Q: What does r²SCAN give for Rh₂PdSn₂ (space group P4/mbm)?
A: The unscreened free-carrier plasma energy ħω_p is 4.29 eV, the smallest principal value of unscreened ħω_p is 3.95 eV, the lowest plasmon energy ħω_pl is 12.38 eV, the solar absorptance of an opaque sample is 46 %, the visible light transmittance of a 10 nm film is 35 % and the width of the energy range where the principal components of Re ε differ in sign is 0.00 eV.

Task: estimate the r²SCAN result for WRu₂Pt₄ (space group C2/m).
Answer: unscreened free-carrier plasma energy ħω_p 4.92 eV, smallest principal value of unscreened ħω_p 4.51 eV, localized surface plasmon resonance quality factor −ε_1/ε_2 at 633 nm 0.40, solar absorptance of an opaque sample 26 %, visible light transmittance of a 10 nm film 12 % and width of the energy range where the principal components of Re ε differ in sign 0.00 eV

Task: estimate the r²SCAN result for Mg₆In₅Al (space group Immm).
Answer: unscreened free-carrier plasma energy ħω_p 8.79 eV, smallest principal value of unscreened ħω_p 8.20 eV, lowest plasmon energy ħω_pl 11.76 eV, localized surface plasmon resonance quality factor −ε_1/ε_2 at 633 nm 0.83, solar absorptance of an opaque sample 17 % and visible light transmittance of a 10 nm film 12 %

Task: estimate the r²SCAN result for Ti₅TaIr₆ (space group Immm).
Answer: unscreened free-carrier plasma energy ħω_p 3.65 eV, smallest principal value of unscreened ħω_p 3.50 eV, lowest plasmon energy ħω_pl 13.42 eV, solar absorptance of an opaque sample 43 %, visible light transmittance of a 10 nm film 13 % and width of the energy range where the principal components of Re ε differ in sign 0.00 eV